First-principles data

[r2SCAN meta-GGA] Ti4GaC3 MAX phase: mean atomic volume = 11.9 Å³ per atom
[DFT (PBEsol)] WMo2Ni in R-3m, on the lattice of NbMo2Ni: DOS within ~0.2 eV of E_F = 0.947 states/eV per atom, average electron speed at the Fermi level = 4.220 10⁵ m/s
[BEEF-vdW] hexachlorobenzene (C6Cl6) (remark: doubtful): directional harmonic mean hole mass ⟨1/m_h*⟩⁻¹ = 3.676 m_0
[HSE06 hybrid DFT] LaAu3O4 in Pm-3n: calculated band gap E_g = 0.00 eV
[r2SCAN0] SiCl4 (silicon tetrachloride) in I-43m, at 1.5 GPa: calculated minimum vertical band gap = 8.553 eV
[r2SCAN meta-GGA] As4SiS8 in F-43m, at 4.5 GPa: mean atomic volume = 20.4 Å³ per atom
[MN12-SX] MgMnF6 in P312: magnetization M = 0.38 Bohr magnetons per atom
[DFT-LDA] Pb5S4Se in I4/m (remark: doubtful: the gap is so narrow that the bands may be inverted): conduction-band effective mass = 0.12 m_0
[HSE06 hybrid DFT] Ag4Cd2SiGeS8 in Pm, -2% biaxial strain in the (001) plane: mean atomic volume = 22.4 Å³ per atom
[revTPSS] Ga4Al3Sb3As4 in Imm2: conduction-band effective mass = 0.06 m_0
[r2SCAN meta-GGA] Mo3AsP2 in R32, R32 order with 58% unlike pairs: density ρ = 7.836 g/cm3, mean nearest-neighbour distance = 2.465 angstrom, cell length a = 5.678 angstrom, c lattice constant = 19.34 angstrom
[GW (G₀W₀@r2SCAN)] Cu2CdHfSe4 in Aem2: calculated band gap E_g = 0.59 eV